First-principles data

When orthorhombic YMg5Ag2 (Immm) is calculated with r²SCAN, the avg. Bader charge (Y) is 1.51 e, the avg. Bader charge (Mg) is 1.03 e and the avg. Bader charge (Ag) is -3.20 e. When CaBiGaO4 (Cmcm) is calculated with r²SCAN, the avg. Bader charge (Ca) is 1.62 e, the avg. Bader charge (Bi) is 1.86 e, the avg. Bader charge (Ga) is 1.85 e and the avg. Bader charge (O) is -1.33 e. When monoclinic KAuGeS3 (P21/c) is calculated with r²SCAN+rVV10, the avg. Bader charge (K) is 0.84 e, the avg. Bader charge (Au) is 0.06 e, the avg. Bader charge (Ge) is 1.40 e and the avg. Bader charge (S) is -0.77 e. We ran r²SCAN on CuPSe3 (P42/mnm) and found that its avg. Bader charge (Cu) is 0.43 e, its avg. Bader charge (P) is 0.50 e and its avg. Bader charge (Se) is -0.31 e. We ran r²SCAN on tetragonal MgAgSn2 (P4/mmm) and found that its avg. Bader charge (Mg) is 1.54 e, its avg. Bader charge (Ag) is -0.42 e and its avg. Bader charge (Sn) is -0.56 e. We ran r²SCAN on BaAgAu (P-6m2) and found that its avg. Bader charge (Ba) is 1.33 e, its avg. Bader charge (Ag) is -0.42 e and its avg. Bader charge (Au) is -0.90 e. When tetragonal VCoNiZn (P4mm) is calculated with r²SCAN, the avg. Bader charge (V) is 1.03 e, the avg. Bader charge (Co) is -0.53 e, the avg. Bader charge (Ni) is -0.60 e and the avg. Bader charge (Zn) is 0.10 e. When monoclinic MnGe2Cl6 (C2/m) is calculated with r²SCAN+U+rVV10, the avg. Bader charge (Mn) is 1.45 e, the avg. Bader charge (Ge) is 1.18 e and the avg. Bader charge (Cl) is -0.63 e.